We ran r2SCAN on orthorhombic MgZnF$_{4}$ (Cmmm) and found that its shear modulus is 45 GPa and its Young's modulus is 119 GPa.
We ran r2SCAN on Ba3MgAu5 (Pnma) and found that its shear modulus is 16 GPa and its Young's modulus is 42 GPa.
When trigonal Sc$_{2}$VC$_{2}$ (P$\bar{3}$m1) is calculated with r2SCAN, the shear modulus is 70 GPa and the Young's modulus is 176 GPa.
We ran r2SCAN on Ba2PtAu2 (Amm2) and found that its shear modulus is 17 GPa and its Young's modulus is 45 GPa.
When monoclinic Ni$_{26}$Pt$_{5}$AuSnGe$_{30}$B (Pm) is calculated with r2SCAN, the shear modulus is 64 GPa and the Young's modulus is 169 GPa.
When bismuth platinate pyrochlore is calculated with r2SCAN, the shear modulus is 83 GPa and the Young's modulus is 218 GPa.
We ran r2SCAN+rVV10 on tetragonal BaO$_{3}$ (P$\bar{4}$2$_{1}$m) and found that its shear modulus is 40 GPa and its Young's modulus is 101 GPa.
When orthorhombic LiDyOF$_{2}$ (Cmcm) is calculated with r2SCAN, the shear modulus is 42 GPa and the Young's modulus is 108 GPa.
When cubic SiAs$_{4}$Se$_{8}$ (F$\bar{4}$3m) is calculated with r2SCAN+rVV10, the shear modulus is 8 GPa and the Young's modulus is 23 GPa.
We ran r2SCAN on orthorhombic LaGaSe$_{3}$ (Pnma) and found that its shear modulus is 33 GPa and its Young's modulus is 85 GPa.
When rhombohedral La$_{2}$NS (R$\bar{3}$m) is calculated with r2SCAN, the shear modulus is 52 GPa and the Young's modulus is 133 GPa.
When trigonal barium ruthenate (P321) is calculated with r2SCAN, the shear modulus is 32 GPa and the Young's modulus is 85 GPa.
We ran PBEsol on monoclinic Na$_{7}$O$_{2}$(PO$_{4}$) (Cm) and found that its shear modulus is 21 GPa and its Young's modulus is 54 GPa.
When triclinic Tm$_{2}$V$_{2}$O$_{7}$ (P$\bar{1}$) is calculated with r2SCAN+U, the shear modulus is 44 GPa and the Young's modulus is 117 GPa.
When orthorhombic Sc$_{2}$Te$_{2}$Se (Imm2) is calculated with r2SCAN+rVV10, the shear modulus is 30 GPa and the Young's modulus is 73 GPa.
When B2 IrAl is calculated with r2SCAN, the shear modulus is 131 GPa and the Young's modulus is 335 GPa.